Simulation summary

| formula | space group | theory | E_f [eV/atom] |
|---|---|---|---|
| InLaSe2 | Pmn21 | PET-OMat-S (machine-learned potential) | -1.36 |